First-principles data

* amorphous indium gallium zinc oxide with an atomic ratio of In:Ga:Zn = 2:2:1, O atom (bonded to 3 Ga; 3.28 Å from the defect) at interstitial H (charge +1; as a hydroxyl; nearest metals Ga at 2.2 Å, Ga at 2.5 Å, Ga at 2.7 Å, In at 2.8 Å and Ga at 3.3 Å): r²SCAN (remark: not checked against measurements; a learned potential made the glass; without the cell's charged background, about 0.2 eV higher per unit of positive charge; with the core hole its sign may differ) initial-state O 1s binding-energy shift (relative to its element's mean in the defect-free film) 0.90 eV, initial-state O 1s binding-energy shift (relative to the same atom without the defect) 0.01 eV
* Cu (Fm-3m), randomly placed interstitial B atoms, 2.9 per 100 lattice sites, atoms at rest, averaged over directions: LDA + Kubo-Greenwood on PBEsol geometries (remark: not checked against measurements) residual resistivity 12.2 μΩ cm, residual resistivity per defect concentration 4.2 μΩ cm per % of sites
* α-cristobalite SiO2(101) with 2.4 OSiMe3 and 2.4 OH per nm², Zr atom (bonded to 4 Cl, and to O of the surface) of intact adsorbed ZrCl4, coverage 0.61 per nm²: r²SCAN on r²SCAN+rVV10 geometries (remark: one of several forms of this termination) Bader charge of Zr (ground state) 2.39 e, Bader charge of Zr (with the core hole, counting its charge) 2.32 e, adsorbate's gain of Bader electrons with the core hole (which overstates the charge transfer) 0.21
* uncovered (110) face of molybdenum, surface Mo atom (bonded to H and 10 Mo, and to C of the adsorbate; 0.2 Å above the adsorbate-free surface's top heavy atom) beside intact adsorbed InMe3, coverage 0.89 per nm²: RPBE ΔSCF on r²SCAN+rVV10 geometries (remark: its lab check passed, but had no case like this; partly dissociated, with a bond stretched by over 18%; at best metastable, as a reacted form is lower) core-level Mo 3d5/2 binding energy (from the Fermi level, calibrated to one measured line) 227.92 eV, core-level Mo 3d5/2 binding-energy shift (relative to the substrate's own line) 0.03 eV